rev-vdW-DF2 gives the carbon-depositing step CCN* → CN* + C* on the (10-15) face of ruthenium (remark: this method missed its lab check) an activation energy from the adsorbed reactant of 1.10 eV.
RPBE//rev-vdW-DF2 predicts that the reaction Mo(CH2CHCH2)Cp(CO)2* → MoCp(CO)2* + CH2CHCH2* on Mo(110) precovered with 11.4 H per nm² (in-plane cell area 1.75 nm²) (remark: an adsorbed state may be short-lived; the path may rise further; only an estimate, as no saddle converged) has an activation energy from the adsorbed reactant of 0.27 eV.